DFT results

Rb6SBr4 in R-3c
functional: r²SCAN+rVV10
magnetization M: 0.0 Bohr magnetons per atom